crystal & case & theory & remark & result \\
\hline
fourth transition state in the aqueous oxidation of the Ga-P bond of Ga(OH)2(H2O)-PH2 (a cluster model of GaP) by Br2 & 3 further explicit waters, etchant at 1 mol/L, multistep oxidation; at this point: Ga-P breaks & B3LYP-D4/C-PCM & - & Ga-P distance (bond to the leaving group) 2.858 Å; magnitude of the imaginary frequency 72 cm-1 \\
transition state 2 of the aqueous-phase Ga(OH)₂(H₂O)-PH₂ + HF reaction (Ga–P scission, cluster model of GaP) & 3 further explicit waters, etchant at 1 mol/L, a path on which the metal first binds the new group; at this point: H transfer & B3LYP-D4/C-PCM & - & Ga-P distance (bond to the leaving group) 2.361 Å; magnitude of the imaginary frequency 1114 cm-1 \\
first transition state for cleavage of the Ga–P bond in the GaP cluster model Ga(OH)₂(H₂O)-PH₂ by OH⁻ in aqueous solution & 3 further explicit waters, etchant at 1 mol/L, hydrolysis; at this point: Ga-O forms and Ga-P breaks & B3LYP-D4/C-PCM & - & Ga-P distance (bond to the leaving group) 3.292 Å; magnitude of the imaginary frequency 99 cm-1; Ga-O distance (forming bond) 1.975 Å; angle between the forming bond and the bond to the leaving group 72 degrees \\
third transition state in the aqueous oxidation of the Ga-P bond of Ga(OH)2(H2O)-PH2 (a cluster model of GaP) by Br2 & 3 further explicit waters, etchant at 1 mol/L, multistep oxidation; at this point: Ga-Br forms and P-Br breaks & B3LYP-D4/C-PCM & the vibrations don't confirm a saddle & Ga-P distance (bond to the leaving group) 2.418 Å; magnitude of the imaginary frequency 23 cm-1; Ga-Br distance (forming bond) 3.088 Å; angle between the forming bond and the bond to the leaving group 60 degrees \\
first intermediate (IM1) of the aqueous Ga(OH)₂(H₂O)-PH₂ + HF reaction (Ga–P cleavage, GaP cluster model) & 4 further explicit waters, etchant at 1 mol/L, a path on which the metal first binds the new group; at this point: with the bond whole and no new group other than water on the metal & B3LYP-D4/C-PCM & - & Ga-P distance (bond to the leaving group) 2.416 Å \\
first transition state in the aqueous cleavage of the Ga-P bond of Ga(OH)2(H2O)-PH2 (a cluster model of GaP) by acid hydrolysis with H3O⁺ & 6 further explicit waters, etchant at 1 mol/L, hydrolysis; at this point: 2 H transfers & B3LYP-D4/C-PCM & - & Ga-P distance (bond to the leaving group) 2.352 Å; magnitude of the imaginary frequency 1110 cm-1 \\
intermediate in the aqueous cleavage of the Ga-P bond of Ga(OH)2(H2O)-PH2 (a cluster model of GaP) by acid hydrolysis with H3O⁺ & 2 further explicit waters, etchant at 1 mol/L, hydrolysis; at this point: with the bond whole and no new group other than water on the metal & B3LYP-D4/C-PCM & a structure keeps a stray imaginary mode & Ga-P distance (bond to the leaving group) 2.416 Å \\
the second transition state in the aqueous cleavage of the Ga-P bond of Ga(OH)2(H2O)-PH2 (a cluster model of GaP) by acid hydrolysis with H3O⁺ & 3 further explicit waters, etchant at 1 mol/L, hydrolysis; at this point: Ga-P breaks & B3LYP-D4/C-PCM & - & Ga-P distance (bond to the leaving group) 3.324 Å; magnitude of the imaginary frequency 54 cm-1 \\
gaseous Ga(PH3) & name: (phosphine)gallium & ωB97X-D3(BJ) & - & Ga-P distance 2.636 Å \\
second transition state in the aqueous cleavage of the Ga-P bond of Ga(OH)2(H2O)-PH2 (a cluster model of GaP) by acetic acid & 3 further explicit waters, etchant at 1 mol/L, a path on which the metal first binds the new group; at this point: H transfer & B3LYP-D4/C-PCM & - & Ga-P distance (bond to the leaving group) 2.360 Å; magnitude of the imaginary frequency 1077 cm-1 \\
the first intermediate in the aqueous oxidation of the Ga-P bond of Ga(OH)2(H2O)-PH2 (a cluster model of GaP) by H2O2 with H3O⁺ & 3 further explicit waters, etchant at 1 mol/L, its parts already together, multistep oxidation; at this point: with the bond whole and no new group other than water on the metal after the oxidant has split & B3LYP-D4/C-PCM & - & Ga-P distance (bond to the leaving group) 2.403 Å \\
second intermediate state on the reaction path for Ga–P bond rupture by HCl in water-solvated GaCl₂(H₂O)-PH₂ (cluster model for GaP) & 3 further explicit waters, etchant at 1 mol/L, its parts already together, a path on which the metal first binds the new group; at this point: with the bond whole and a new group other than water on the metal & B3LYP-D4/C-PCM & - & Ga-P distance (bond to the leaving group) 2.592 Å \\